Simulation summary

With r2SCAN on HSE06 geometries, we obtain for K on the Al site in w-AlN (charge +1, spin 3/2, about C3v symmetry, nucleus: N with 4 Al at 1.90 to 1.97 Å and 1 K at 2.92 Å, 3.19 Å from the atom with the most spin) (remark: a state with opposed spins is lower; the ground state is unsure; in a test radical the isotropic part was over 25% off the all-electron value) an isotropic ¹⁴N hfcc of 0.69 MHz and a nitrogen-14 anisotropic hyperfine parameter (A∥ − a)/2 of 0.10 MHz.
With r2SCAN on HSE06 geometries, we obtain for the F-Mn pair (F_N–Mn_Ga) in hexagonal GaN (charge +2, spin 2, about Cs symmetry, nucleus: N with 1 Mn at 1.92 Å and 3 Ga at 1.97 to 1.98 Å, 1.92 Å from the atom with the most spin) (remark: in a test radical the isotropic part was over 25% off the all-electron value) an isotropic ¹⁴N hfcc of -1.82 MHz and a nitrogen-14 anisotropic hyperfine parameter (A∥ − a)/2 of -1.39 MHz.